Calculated properties

| Formula | System | Functional | Remark | out-of-plane IR intensity per cell [km/mol] |
|---|---|---|---|---|
| α-cristobalite SiO2(101) with 4.9 single silanols per nm² | band of the O-H stretch of weakly hydrogen-bonded OH bonded to Si (the lower in wavenumber of 2 such; one mode per cell) at the reacting site before the step O-H* + Ru(EtCp)(dmpd) → O-Ru(EtCp)* + Hdmpd (dmpd = 2,4-dimethylpentadienyl), 1.6 nm² cell | r2SCAN+rVV10 | not checked against measurements | 18 |
| Si(100)-(2×1):H with one H bonded to each Si of every dimer | band of the bend of SiH bonded to three Si (16 modes per cell), A_cell = 1.2 nm² | GGA-PBEsol | not checked against measurements | 1.0 |
| a-InGaZnO4 surface at a coverage of 6.9 OH/nm² | band of the antisymmetric Zn-O stretch of O bonded to Hf and two Zn (one mode per cell) at the reacting site before the step O-HfCl3* + H2O → O-HfCl2(OH)* + HCl (earlier: HfCl4 binds at O-H and loses Cl as HCl), A_cell = 1.2 nm² | rev-vdW-DF2 | not checked against measurements; one small patch, and a learned potential made the glass; other bonds also changed, which the equation doesn't show | 1.6 |
| hydroxylated α-Al2O3(0001), with 15.3 bridging OH per nm² | band of the Al-O stretch of OH bonded to two Al and Ru (2 modes per cell) at the reacting site after the step O-H* + Ru(EtCp)2 → O-Ru(EtCp)* + EtCpH, 1.4 nm² cell | r2SCAN+rVV10 | not checked against measurements; the product may have lower forms; less sure, as it couples to atoms that were held | 64 |